Calculated properties

orthorhombic Ag3PS4 (space group Pmn21, No. 31) was studied in TASK, where its TASK-calculated energy separation between the lowest direct gap and the fundamental gap equals 0.00 eV.

Within TASK, monoclinic Al2Ca3N4 (space group C2/c, No. 15) is found to have a TASK-calculated energy separation between the lowest direct gap and the fundamental gap of 0.00 eV.

Within TASK, orthorhombic Cs2SSe (space group Imm2, No. 44) is found to have a TASK-calculated energy separation between the lowest direct gap and the fundamental gap of 0.20 eV.

Within TASK, rhombohedral O5Sc2Zn2 (space group R3m, No. 160) is found to have a TASK-calculated energy separation between the lowest direct gap and the fundamental gap of 0.38 eV.